Computed values

According to RPBE//rev-vdW-DF2, atomic Al adsorbed on Rh(211) precovered with 5.6 Al per nm² (1.78 nm² cell) (remark: the same calculation in rev-vdW-DF2 missed its lab check on clean surfaces) has a formation energy, Al(s) reference of -1.17 eV.

According to r2SCAN, a Cu<sub>Zr</sub> center in zircon-type ZrSiO<sub>4</sub> (remark: the spin is unsure) has a Cu local moment for q = -1 (PAW sphere) of 0.98 μ_B and a Cu local moment for q = -2 (PAW sphere) of 0.77 μ_B.

At the rev-vdW-DF2 level, the band of the antisymmetric Si-O stretch of O bonded to two Si (one mode per cell) at the reacting site after the step O-H* + SiMe3(OEt) → O-SiMe2(OEt)* + CH4 on a-SiO<sub>2</sub> with 4.1 surface OH sites per nm² (computational cell 1.5 nm² in area) (remark: such values missed their lab check in r2SCAN+rVV10; one small patch, and a learned potential made the glass; the product may have lower forms) shows a harmonic vibrational frequency of 1090 cm^-1.

At the PBEsol level, the band of the Si-N stretch of NH bonded to Hf and Si (one mode per cell) at the reacting site after the step N-H* + Hf(NMe2)4 → N-Hf(NMe2)3* + HNMe2 on amorphous Si<sub>3</sub>N<sub>4</sub> slab bearing 4.3 NH<sub>2</sub> and 4.3 NH per square nanometer of surface (computational cell 1.2 nm² in area) (remark: not checked against measurements; one small patch, and a learned potential made the glass; the product may have lower forms; rough, from few k-points) shows an absolute IR intensity A per cell (E ∥ surface, both directions summed) of 240 km/mol.

At the HISS level, the Ti<sub>Hf</sub>-H<sub>i</sub> complex in baddeleyite-type HfO<sub>2</sub> (spin-polarized, total moment 0 μB at charge state -1 and 1 μB at charge state -2, not the lowest-energy structure but a metastable one at charge state -1) (remark: one charge is never the lowest (negative U); the pair isn't bound at some charges; the host also self-traps holes; such values missed their lab check) shows a luminescence band width at 0 K for capture of a hole by the defect with charge -2 of 0.58 eV.

At the r2SCAN+rVV10//rev-vdW-DF2 level, the elementary step SiCl<sub>2</sub>I<sub>2</sub>* + * → SiCl<sub>2</sub>I* + I* on Mo<sub>5</sub>Si<sub>3</sub>(110) with Si termination (remark: not checked against measurements) shows a ΔE<sub>rxn</sub> (species adsorbed separately) of -1.77 eV.

At the dielectric-dependent range-separated hybrid r2SCAN level, an adatom of Co on free-standing monolayer 1T-HfS2 shows a charge state with the lowest formation energy at midgap E<sub>F</sub> of 1 e, a most positive stable charge state of 2 e and a q<sub>min</sub> (stable charge states) of -1 e.

At the PBE0-D3(BJ)//ωB97X-D3(BJ) level, the gas-phase dissociative electron attachment e⁻ + Mg(EtCp)(OH) → Mg(OH)⁻ + EtCp (remark: not checked against measurements) shows a thermodynamic threshold (T = 0 K) of 2.21 eV.

At the r2SCAN level, the carbon interstitial (C_i) in the vicinity of the Al<sub>2</sub>O<sub>3</sub>–4H-SiC(0001) interface (1.1 Å into the amorphous Al2O3 from interface 1, the Si face, (0001), of 4H-SiC against Al2O3, bonded to 1 Al + 2 O at charge +2, bonded to 3 Al + 1 O at charge -2, Fermi level at the VBM of 4H-SiC, against graphite) (remark: one site in one model; not checked against measurements) shows a ΔH<sub>f</sub> (q = +2) of 2.29 eV.

At the r2SCAN-D4//ωB97X-D3(BJ) level, the reactant complex of the gas-phase reaction MoH2Cp2 + SiCl(OSiH3)3 → MoHCp2Cl + SiH(OSiH3)3 (singlet; second reactant: a molecular model of a chloride; surface modeled: silica) (remark: not checked against measurements) shows a H<sub>rel</sub> (298 K, separated reactants as zero) of -26.8 kJ/mol.

According to RPBE//rev-vdW-DF2, SiH<sub>3</sub>Cl adsorbed on the PF<sub>3</sub>-precovered Si-terminated NiSi<sub>2</sub>(111) surface (1.7 PF<sub>3</sub>/nm²) (slab area 1.15 × 10⁻¹⁴ cm² per cell) (remark: the same calculation in rev-vdW-DF2 missed its lab check on clean surfaces) has a chemisorption or physisorption energy (negative if bound) of 0.17 eV and a change in adsorption energy relative to the clean surface (positive = weaker binding) of 0.02 eV.

According to HSE06 on r2SCAN+rVV10 geometries, scandium-doped Hf<sub>0.5</sub>Zr<sub>0.5</sub>O<sub>2</sub> in the polar Pca2_1 phase, Sc on 12.5% of cation sites with compensating V_O on 3.12% of O sites ((111) film, ε<sub>xx</sub> = ε<sub>yy</sub> = -2%, single SQS cell (Hf<sub>14</sub>Zr<sub>14</sub>Sc<sub>4</sub>O<sub>62</sub>), lowest unconstrained switching pathway found, 32 f.u. switched) (remark: not checked against measurements; the polar phase is strongly distorted) has a switching barrier E<sub>b</sub> of 9.9 meV per formula unit.

At the r2SCAN level, V_O near the a-ZrO<sub>2</sub>/a-Al<sub>2</sub>O<sub>3</sub> interface (0.1 Å deep in a-Al<sub>2</sub>O<sub>3</sub>, measured from interface 1) (remark: one site in one model; one charge is only metastable; the glass itself may hold the carrier; the same calculation in HSE06 missed its lab check) shows a Fermi level above the amorphous ZrO<sub>2</sub> VBM at which charge states 0 and -1 have equal formation energy of 4.00 eV and a Fermi level above the amorphous ZrO<sub>2</sub> VBM at which charge states -1 and -2 have equal formation energy of 4.51 eV.

At the r2SCAN level, an O atom (bonded to 2 In and 2 Zn; 3.19 Å from the defect) at an O vacancy holding one H (charge -1; as H on metal; the missing O was bonded to 2 In and 1 Ga; nearest metals In at 1.8 Å, In at 1.8 Å, Ga at 2.1 Å, In at 3.1 Å and Ga at 3.2 Å) in amorphous In-Ga-Zn oxide (In:Ga:Zn = 4:2:3) (remark: such values missed their lab check; a learned potential made the glass; it may ionize in a larger cell; metals trap two of the electrons, and in HSE06 such forms are almost never as stable as charge +1) shows a C_Q(¹⁷O) of -4.35 MHz and a quadrupolar asymmetry parameter η<sub>Q</sub> of 0.52.

At the r2SCAN level, a Ga atom (with a share of the trapped electrons; neighbours O at 1.95, 1.95 and 1.98 Å; nearest metal Zn at 2.56 Å; 1.46 Å from the defect) at an O vacancy with one H 2.6 Å away (charge -1; as H on metal; the missing O was bonded to 1 Ga and 3 Zn; the metals nearest to the vacant site are Ga at 1.5 Å, Zn at 1.7 Å, Zn at 1.8 Å, Zn at 3.0 Å and Ga at 3.3 Å) in amorphous multicomponent oxide with In, Ga and Zn cations in a mole ratio of 1:3:2 (remark: not checked against measurements; a learned potential made the glass; metals trap two of the electrons, and in HSE06 such forms are almost never as stable as charge +1; without the cell's charged background, about 0.2 eV higher per unit of positive charge; with the core hole its sign may differ) shows a Ga 1s binding energy shift in the initial-state approximation, relative to the Ga mean in the pristine film of 0.17 eV and a defect-induced initial-state shift in the Ga 1s binding energy of the same atom of 0.39 eV.

According to PBEsol with spin-orbit coupling, a single layer of SnS-type SnGeSSe with Ge and S in the upper sublayer and Sn and Se in the lower sublayer (relaxed from a polar initial structure) (remark: not checked against measurements) has a calculated band gap of 0.81 eV.